Simulation summary

Hf₂MnIr (space group P4/mmm), Ni substituting for Ir (Ni_{Ir}), substitution level 1/8
functional: N12
DOS within ~0.4 eV of EF: 0.498 states/eV per atom

HfPd2Au (space group P4/mmm), (110) surface, 4.8 Å film
functional: BLYP
work function φ: 4.15 eV